{"compound": "substitutional F at the O site in amorphous InGaZnO4", "system": "charge -1, as a fluoride ion, with two electrons trapped near it, with F bonded to Ga at 1.96 Å, Ga at 2.05 Å", "method": "DFT (r2SCAN)", "remark": "a learned potential made the glass; the ion has left its site, so it's more like an interstitial near a neutral vacancy", "highest harmonic LVM wavenumber of the defect in a rigid host [cm-1]": 394, "Bader charge on that F atom [e]": -0.80}